Computed values

With r²SCAN, we obtain for Mn₃Ge (#194) a density of electronic states g(E) within roughly 0.2 eV on either side of the Fermi level of 0.720 states/eV per atom, a spin polarization near the Fermi level of -28.55 % and a largest local magnetic moment (spin contribution) of 3.581 μ_B. Measurements on Mn3Ge (P63/mmc) find an ordered moment of 2.4 μB (D0_19, for Mn, 77 K, composition Mn3.4Ge).
Calculations on TiAl₃Co₄ (#229) with PBEsol (remark: doubtful) yield an alloy formation enthalpy from the Pm3̄m parent compounds TiCo and AlCo of -35.25 meV per atom.
Calculations on B₂CO (#122) (P = 10 GPa) with PBEsol yield a static dielectric constant κ of 11.
Calculations on SnGe₃STe₃ (#6) with PBEsol yield a lowest ω_opt(Γ) (< 0 if imaginary) of 46.57 cm-1.